ScVAs2Br2 in Pm, monoclinic, under uniaxial strain of +1% in the [010] direction by PBE+D3(BJ) -> longest distance from Sc to its first shell of neighbours 2.703 Å